First-principles data

| compound | system | method | remark | lg(D / cm² s⁻¹) at 100 °C for q = +2 | lg(D / cm² s⁻¹) at 200 °C for q = +2 | lg(D / cm² s⁻¹) at 300 °C for q = +2 | lg(D / cm² s⁻¹) at 400 °C for q = +2 |
|---|---|---|---|---|---|---|---|
| V_O defect in amorphous InGaZnO4 with a low density of 4.75 g/cm³ | simulation cell of 168 atoms, sample ID 6 | HISS + transition-state theory with r²SCAN prefactors | a learned potential made the glass; not checked against measurements | -28.4 | -22.5 | -18.7 | -16.0 |